MnPbBr4 (P2/m, no. 10) | r2SCAN+rVV10 | net magnetic moment: 0.83 μB/atom
NiVLaP2 (I-4m2, no. 119) | r²SCAN | net magnetic moment: 0.40 μB/atom
TbB12 (001) (Fm-3m, no. 225), 7.4 Å thick film | HSE06 | net magnetic moment: 0.54 μB/atom
Fe5As (Cmmm, no. 65) | LDA | net magnetic moment: 1.64 μB/atom
Rh8Co (I4/mmm), (001) surface, 5.6 Å film | GGA-PBEsol (remark: not the ground state; doubtful) | net magnetic moment: 0.23 μB/atom
CoFe3Mn, film, in (010) orientation,, film thickness ~8 Å, plane indexed on the ordered lattice, Pd replacing the outermost Mn atoms | r²SCAN | net magnetic moment: 2.43 μB/atom
MnSrSb2 (100) (P4/nmm, no. 129), 4.4 Å thick film | r²SCAN (remark: not the ground state) | net magnetic moment: 1.02 μB/atom
Al2CoRu2 (I4/mmm, no. 139) | HSE06 | net magnetic moment: 0.60 μB/atom
Cu2Ni3Co (100) (Pmn21, no. 31), 7.4 Å thick film | HSE03 | net magnetic moment: 0.70 μB/atom
L12 InNi3 (311), 6.7 Å thick film | r²SCAN | net magnetic moment: 0.30 μB/atom
SnZnCo, film, in (100) orientation,, film thickness ~10 Å, plane indexed on the ordered lattice, Mn replacing the outermost Co atoms | GGA-PBEsol | net magnetic moment: 0.46 μB/atom
Fe7Mn (100) (I4/mmm, no. 139), 3.9 Å thick film | HSE06 | net magnetic moment: 3.06 μB/atom